First-principles data

Sn-doped tetragonal Hf0.5Zr0.5O2 (P42/nmc) with 6.25% of the cation sites substituted, polar-phase (111) in-plane lattice, ε∥ = +2%, this phase in its lowest-energy epitaxial orientation, single quasirandom Hf15Zr15Sn2O64 supercell by r2SCAN+rVV10 (remark: the tetragonal cell is distorted, and is tetragonal only on average) => effective coordination number of Sn 5.7, mean bond length of Sn 2.056 Å, effective coordination number of Hf 6.2, mean bond length of Hf 2.113 Å, effective coordination number of Zr 6.6, mean bond length of Zr 2.155 Å
monoclinic (P21/c) ZrO2 with Sn on 6.25% of the cation sites, clamped to the polar phase's (111) plane at +2% biaxial strain, in its own lowest orientation, one quasi-random Zr30Sn2O64 cell by r2SCAN+rVV10 => effective coordination number of Sn 6.6, mean bond length of Sn 2.117 Å, effective coordination number of Zr 6.7, mean bond length of Zr 2.141 Å, effective coordination number of O 3.4, mean bond length of O 2.137 Å